Calculated properties

Calculations on hole carriers in Ca1 Cu2 F8 (I422) with HSE06+SOC (remark: The holes are so heavy that they may hop rather than move in bands, which the calculation assumes) yield a thermoelectric power at 300 K and a carrier density of 1e+18 cm⁻³ of 755 μV/K, a thermoelectric power at 300 K and a carrier density of 1e+19 cm⁻³ of 557 μV/K and a thermoelectric power at 300 K and a carrier density of 1e+20 cm⁻³ of 361 μV/K. Calculations on hole carriers in Al1 Au1 S2 (P63/mmc) with r2SCAN+SOC yield a thermoelectric power at 300 K and a carrier density of 1e+18 cm⁻³ of 636 μV/K, a thermoelectric power at 300 K and a carrier density of 1e+19 cm⁻³ of 438 μV/K, a thermoelectric power at 300 K and a carrier density of 1e+20 cm⁻³ of 245 μV/K and a thermoelectric power at 300 K and a carrier density of 1e+21 cm⁻³ of 100 μV/K. With r2SCAN+SOC, we obtain for n-type carriers in Cd1 Hg1 S2 (P3m1) (remark: The undoped crystal's own electrons and holes change the coefficient by 10 μV/K or more up to 10¹⁸ per cm³ at 900 K, and the second set's often at heavier doping and lower temperature too. Those values hang on the gap, and on giving electrons and holes the same relaxation time. r2SCAN usually makes a gap too narrow. HSE06 gives these bands a gap of 1.17 eV) a thermoelectric power at 300 K and a carrier density of 1e+18 cm⁻³ of -185 μV/K and a thermoelectric power at 300 K and a carrier density of 1e+19 cm⁻³ of -61 μV/K. Calculations on n-type carriers in yttrium carbodiimide (R-3c) with HSE06+SOC yield a thermoelectric power at 300 K and a carrier density of 1e+18 cm⁻³ of -681 μV/K, a thermoelectric power at 300 K and a carrier density of 1e+19 cm⁻³ of -483 μV/K, a thermoelectric power at 300 K and a carrier density of 1e+20 cm⁻³ of -287 μV/K and a thermoelectric power at 300 K and a carrier density of 1e+21 cm⁻³ of -113 μV/K. With HSE06+SOC, we obtain for hole carriers in Rh2 Se4 Zn1 (Fd-3m) a thermoelectric power at 300 K and a carrier density of 1e+18 cm⁻³ of 716 μV/K, a thermoelectric power at 300 K and a carrier density of 1e+19 cm⁻³ of 518 μV/K, a thermoelectric power at 300 K and a carrier density of 1e+20 cm⁻³ of 318 μV/K and a thermoelectric power at 300 K and a carrier density of 1e+21 cm⁻³ of 115 μV/K. Calculations on holes in SmCuSn (P63mc) with r2SCAN+SOC (remark: The undoped crystal's own electrons and holes change the coefficient by 10 μV/K or more up to 10²⁰ per cm³ at 300 K, up to 10²⁰ at 600 K and up to 10²¹ at 900 K, and the second set's often at heavier doping and lower temperature too. Those values, of which some even have their sign reversed, hang on the overlap, and on giving electrons and holes the same relaxation time. r2SCAN can close a real gap. In the DFT code and without spin-orbit coupling, HSE06 gives these bands no gap) yield a thermoelectric power at 300 K and a carrier density of 1e+18 cm⁻³ of -18 μV/K, a thermoelectric power at 300 K and a carrier density of 1e+19 cm⁻³ of -18 μV/K, a thermoelectric power at 300 K and a carrier density of 1e+20 cm⁻³ of -17 μV/K and a thermoelectric power at 300 K and a carrier density of 1e+21 cm⁻³ of 3 μV/K. With r2SCAN+SOC, we obtain for hole carriers in Ca1 Li1 Sb1 (Pnma) (remark: The undoped crystal's own electrons and holes change the coefficient by 10 μV/K or more up to 10¹⁸ per cm³ at 900 K, and the second set's often at heavier doping and lower temperature too. Those values hang on the gap, and on giving electrons and holes the same relaxation time. r2SCAN usually makes a gap too narrow. HSE06 gives these bands a gap of 1.06 eV) a thermoelectric power at 300 K and a carrier density of 1e+18 cm⁻³ of 337 μV/K, a thermoelectric power at 300 K and a carrier density of 1e+19 cm⁻³ of 160 μV/K and a thermoelectric power at 300 K and a carrier density of 1e+20 cm⁻³ of 66 μV/K. With r2SCAN+SOC, we obtain for hole carriers in Hg2 O3 Zn1 (Cmc21) (remark: The undoped crystal's own electrons and holes change the coefficient by 10 μV/K or more up to 10²⁰ per cm³ at 300 K, up to 10²⁰ at 600 K and up to 10²¹ at 900 K, and the second set's often at heavier doping and lower temperature too. Those values, of which some even have their sign reversed, hang on the gap, and on giving electrons and holes the same relaxation time. r2SCAN usually makes a gap too narrow. HSE06 gives these bands a gap of 0.08 eV) a thermoelectric power at 300 K and a carrier density of 1e+18 cm⁻³ of -44 μV/K, a thermoelectric power at 300 K and a carrier density of 1e+19 cm⁻³ of 27 μV/K, a thermoelectric power at 300 K and a carrier density of 1e+20 cm⁻³ of 154 μV/K and a thermoelectric power at 300 K and a carrier density of 1e+21 cm⁻³ of 68 μV/K. Calculations on holes in Cs2RbYF6 (Fm-3m) with HSE06+SOC yield a thermoelectric power at 300 K and a carrier density of 1e+18 cm⁻³ of 810 μV/K, a thermoelectric power at 300 K and a carrier density of 1e+19 cm⁻³ of 612 μV/K, a thermoelectric power at 300 K and a carrier density of 1e+20 cm⁻³ of 414 μV/K and a thermoelectric power at 300 K and a carrier density of 1e+21 cm⁻³ of 222 μV/K. With r2SCAN+SOC, we obtain for hole carriers in As1 Ru1 Ta1 (F-43m) (remark: The undoped crystal's own electrons and holes change the coefficient by 10 μV/K or more up to 10¹⁹ per cm³ at 900 K, and the second set's often at heavier doping and lower temperature too. Those values hang on the gap, and on giving electrons and holes the same relaxation time. r2SCAN usually makes a gap too narrow. HSE06 gives these bands a gap of 1.32 eV) a thermoelectric power at 300 K and a carrier density of 1e+18 cm⁻³ of 577 μV/K, a thermoelectric power at 300 K and a carrier density of 1e+19 cm⁻³ of 381 μV/K, a thermoelectric power at 300 K and a carrier density of 1e+20 cm⁻³ of 199 μV/K and a thermoelectric power at 300 K and a carrier density of 1e+21 cm⁻³ of 76 μV/K. With HSE06+SOC, we obtain for hole carriers in Ca4 N12 P6 S1 (I-43m) a thermoelectric power at 300 K and a carrier density of 1e+18 cm⁻³ of 712 μV/K, a thermoelectric power at 300 K and a carrier density of 1e+19 cm⁻³ of 514 μV/K, a thermoelectric power at 300 K and a carrier density of 1e+20 cm⁻³ of 319 μV/K and a thermoelectric power at 300 K and a carrier density of 1e+21 cm⁻³ of 145 μV/K. With HSE06+SOC, we obtain for n-type carriers in cobalt arsenic sulfide (P213) a thermoelectric power at 300 K and a carrier density of 1e+18 cm⁻³ of -675 μV/K, a thermoelectric power at 300 K and a carrier density of 1e+19 cm⁻³ of -477 μV/K, a thermoelectric power at 300 K and a carrier density of 1e+20 cm⁻³ of -280 μV/K and a thermoelectric power at 300 K and a carrier density of 1e+21 cm⁻³ of -106 μV/K.